First-principles data

We ran DFT-PBEsol on a (001)-oriented surface of NaSbO2 (sodium antimonite) in C2/c, No. 15 (4.4-Å-thick slab) and found that its IP is 4.94 eV.

When a (010)-oriented surface of γ-yttrium disilicate in P21/c, No. 14 (10.8-Å-thick slab) is calculated with AM05, the IP is 6.17 eV.

When a (11-20)-oriented surface of Cs2HF in R-3m, No. 166 (4.4-Å-thick slab) is calculated with PBEsol+D3(BJ), the IP is 3.11 eV.

When a nanosheet of TiSn2S6 in C2/m, No. 12 (2L) is calculated with PBE+D3(BJ), the IP is 6.37 eV.

When a (0001)-oriented surface of alpha-quartz beryllium fluoride in P3121, No. 152 (7.0-Å-thick slab) is calculated with DFT (LDA), the IP is 10.03 eV.

When a (10-10)-oriented surface of NiAs-type magnesium telluride in P63/mmc, No. 194 (7.2-Å-thick slab) is calculated with DFT-r2SCAN, the IP is 5.90 eV.

We ran optB88-vdW on a (010)-oriented surface of ordered Mg0.25Zn0.75O in Cm, No. 8 (8.1-Å-thick slab) and found that its IP is 6.16 eV.

When a (10-10)-oriented surface of GaN (gallium nitride) (8.3-Å-thick slab) is calculated with DFT-PBEsol, the IP is 5.73 eV. As measured, GaN (P63mc) has an ionisation energy of 7.5 eV (p-type; sum of electron affinity and band gap).